Computed values

r2SCAN predicts that half-Heusler NiSnZr (F-43m, No. 216) has a ΔE (PbFCl-type phase − this phase) of 228 meV atom⁻¹.
r2SCAN gives cubic BiPtSc (F-43m, No. 216) a ΔE (PbFCl-type phase − this phase) of 242 meV atom⁻¹.
r2SCAN predicts that cubic PtSnZr (F-43m, No. 216) has a ΔE (PbFCl-type phase − this phase) of 400 meV atom⁻¹.
r²SCAN+rVV10 gives LaPdBi (F-43m) a ΔE (PbFCl-type phase − this phase) of 112 meV atom⁻¹.
r²SCAN+rVV10 predicts that half-Heusler PdSbY has a ΔE (PbFCl-type phase − this phase) of 101 meV atom⁻¹.